Simulation summary

crystal, symmetry, method, result
Rb3Fe(PO4)2, No. 12, r2SCAN+U, average Bader volume of Rb 23.3 Å3; average Bader volume of Fe 7.6 Å3; average Bader volume of P 2.7 Å3; average Bader volume of O 15.2 Å3
Pd6Cu2Ga, No. 69, r2SCAN, average Bader volume of Pd 15.6 Å3; average Bader volume of Cu 10.7 Å3; average Bader volume of Ga 10.9 Å3
BaPrSn2S6, No. 26, r2SCAN, average Bader volume of Ba 25.7 Å3; average Bader volume of Pr 19.4 Å3; average Bader volume of Sn 17.7 Å3; average Bader volume of S 27.6 Å3
BiMnSe2Br, No. 62, r2SCAN+rVV10, average Bader volume of Bi 24.4 Å3; average Bader volume of Mn 12.5 Å3; average Bader volume of Se 29.2 Å3; average Bader volume of Br 32.3 Å3
CaY2Si3O10, No. 2, r2SCAN, average Bader volume of Ca 12.2 Å3; average Bader volume of Y 12.5 Å3; average Bader volume of Si 2.8 Å3; average Bader volume of O 15.4 Å3
BaCa4Co2N4, No. 130, r2SCAN, average Bader volume of Ba 29.5 Å3; average Bader volume of Ca 14.1 Å3; average Bader volume of Co 22.3 Å3; average Bader volume of N 19.7 Å3
Ti3Mo3Ga2, R32, r2SCAN, average Bader volume of Ti 10.7 Å3; average Bader volume of Mo 19.0 Å3; average Bader volume of Ga 17.4 Å3
AgScSnTe3, No. 63, r2SCAN+rVV10, average Bader volume of Ag 20.6 Å3; average Bader volume of Sc 12.3 Å3; average Bader volume of Sn 25.1 Å3; average Bader volume of Te 35.5 Å3
C18H10Cl2, No. 2, r2SCAN+rVV10, average Bader volume of C 10.2 Å3; average Bader volume of H 6.5 Å3; average Bader volume of Cl 28.1 Å3
SrAs2O6, No. 162, r2SCAN, average Bader volume of Sr 17.4 Å3; average Bader volume of As 5.9 Å3; average Bader volume of O 13.8 Å3
Sc6Ag2Al, No. 71, r2SCAN, average Bader volume of Sc 16.4 Å3; average Bader volume of Ag 31.2 Å3; average Bader volume of Al 38.4 Å3
Sc5Hf5Si6, No. 38, r2SCAN, average Bader volume of Sc 12.6 Å3; average Bader volume of Hf 17.3 Å3; average Bader volume of Si 25.8 Å3